Computed values

compound  space group  case  method  remark  ionization energy [eV]
Bi₄Sb₂Te₉  -  titanium replacing antimony in a sheet, 1 out of 4  HSE06 hybrid DFT  doubtful  5.30
NaBaP  P-62m  (10-10) surface, 13.6 Å film  GGA-PBEsol  -  2.42